PDMAT precursor on a clean Pd(111) surface, adsorbed without dissociation, 0.95/nm² by r2SCAN+rVV10 (remark: partly dissociated, with a bond stretched by over 18%) => shortest Ta_ads–Pd_surf bond distance 2.79 Å, shortest N_ads–Pd_surf bond distance 2.08 Å, largest change in Ta-N bond length on adsorption 0.380 Å, largest change in C-N bond length on adsorption 0.024 Å, largest change in C-H bond length on adsorption 0.019 Å